YHfAu6 in Pmm2, orthorhombic | r²SCAN | elastic stiffness C44: 54.0 GPa | elastic stiffness C55: 30.8 GPa | elastic stiffness C66: 35.0 GPa
V9O22 in P21/m, monoclinic | r2SCAN+U | elastic stiffness C44: 36.6 GPa | elastic stiffness C55: 22.6 GPa | elastic stiffness C66: 49.1 GPa | elastic stiffness C15: 4.0 GPa | elastic stiffness C25: 8.0 GPa | elastic stiffness C35: 0.2 GPa